Crystal & Space group & System & Theory & Remark & Result \\
\hline
trigonal Ti$_{3}$Ag$_{2}$B$_{4}$ & P$\bar{3}$m1, #164 & - & r²SCAN & - & bulk elastic modulus 162 GPa \\
(10$\bar{1}$)-oriented monoclinic ordered Ga$_{0.2}$Al$_{0.8}$N surface & P2$_{1}$, #4 & - & r2SCAN+rVV10 & - & γ$_{surf}$ 2.55 J/m^2 \\
trigonal K$_{3}$Ba$_{2}$La$_{3}$Pt$_{4}$Zn$_{4}$C$_{12}$ & P$\bar{3}$m1, #164 & - & r2SCAN+rVV10 & - & volume 20.4 A^3/atom \\
rhombohedral Ge$_{5}$O(AsO$_{4}$)$_{6}$ & R$\bar{3}$c, #167 & - & r2SCAN+rVV10 & - & calculated band gap 3.55 eV \\
IrSiP & Pmn21 & - & QSGW with the vertex & - & QP energy gap at the vertex-corrected QSGW level 0.14 eV; vertex-corrected QSGW direct band gap 0.73 eV \\
Fe9Al & P4/mmm & - & r²SCAN & - & ρ$_{calc}$ 7.37 g/cm3; decomposition energy ΔE$_{d}$ (compound minus competing phases) 31 meV/atom; E$_{coh}$ per atom 4.61 eV/atom; density of states at the Fermi energy 0.59 per eV per atom \\
tetragonal Hf$_{3}$Pt$_{12}$In & P4/mmm, #123 & - & r²SCAN & - & volume 16.1 A^3/atom \\
orthorhombic CrV$_{2}$Te$_{3}$ & Cmcm, #63 & - & r2SCAN+rVV10 & the magnetic order is undecided & highest magnetic moment on any atom 3.58 μB; saturation magnetisation μ_0M_s 0.00 T; absolute value of the spin polarization at E$_{F}$ 0.00 % \\
orthorhombic RhIrB$_{2}$ & Pmma, #51 & - & r²SCAN & - & net magnetic moment μ 0.00 μ_B/atom \\
hexagonal Zr$_{2}$CO & P6$_{3}$/mmc, #194 & - & r²SCAN & - & ρ$_{calc}$ 6.82 g/cm3; decomposition energy ΔE$_{d}$ (compound minus competing phases) 80 meV/atom; E$_{coh}$ per atom 7.37 eV/atom; density of states at the Fermi energy 0.23 per eV per atom \\
monoclinic ordered Hg$_{0.25}$Zn$_{0.75}$GaAsTe & Pm, #6 & - & r2SCAN+rVV10 & - & bulk elastic modulus 60 GPa \\
Bi2Fe4O9 & Pbam & (010) surface & r²SCAN & - & γ$_{surf}$ 0.81 J/m^2 \\
cubic Rh$_{2}$FeGa & Fm$\bar{3}$m, #225 & - & r²SCAN & - & ρ$_{calc}$ 10.25 g/cm3; decomposition energy ΔE$_{d}$ (compound minus competing phases) -26 meV/atom; E$_{coh}$ per atom 5.14 eV/atom; density of states at the Fermi energy 0.98 per eV per atom \\
(10$\bar{1}$)-oriented monoclinic La$_{2}$CuNbO$_{6}$ surface & P2$_{1}$/c, #14 & - & r²SCAN & - & γ$_{surf}$ 0.77 J/m^2 \\
(101)-oriented triclinic Li$_{8}$Sn$_{11}$RuBr$_{32}$ surface & P1, #1 & - & r²SCAN & perhaps lowered by a distortion & γ$_{surf}$ 0.10 J/m^2 \\
Pb3CdI8 & R-3m & - & r2SCAN+rVV10 & - & net magnetic moment μ 0.00 μ_B/atom \\
LiY4AlSi2 & Pmm2 & - & r²SCAN & - & highest magnetic moment on any atom 0.14 μB; saturation magnetisation μ_0M_s 0.04 T; absolute value of the spin polarization at E$_{F}$ 24 %; ferromagnetic stabilization energy relative to the lowest competing magnetic order 40 meV per magnetic atom \\
monoclinic Zn$_{7}$GeF$_{16}$ & C2, #5 & - & r²SCAN & - & net magnetic moment μ 0.00 μ_B/atom \\
rhombohedral Sr$_{3}$Ca$_{3}$CuNi$_{4}$O$_{15}$ & R3, #146 & - & r²SCAN & - & enthalpy of formation -1.99 eV/atom \\
Ho3Pt & Pnma & (110) surface & r²SCAN & - & vacuum work function 3.41 eV \\
(0001)-oriented rhombohedral Pb$_{2}$Sb$_{3}$O$_{9}$Cl surface & R$\bar{3}$, #148 & - & HSE06, as a correction to r2SCAN+rVV10 & - & ionization energy I from DFT-HSE06 8.21 eV; HSE06 electron affinity of the most stable surface 4.55 eV \\
rhombohedral MnRh$_{2}$Ga$_{2}$Al$_{2}$ & R$\bar{3}$m, #166 & - & r²SCAN & - & G-modulus 70 GPa; Young's modulus (Y) 182 GPa \\
rhombohedral In$_{9}$S$_{8}$ & R3m, #160 & - & r2SCAN+rVV10 & - & net magnetic moment μ 0.00 μ_B/atom \\
trigonal KPtGa$_{2}$ & P$\bar{3}$m1, #164 & - & r2SCAN+rVV10 & - & bulk elastic modulus 23 GPa \\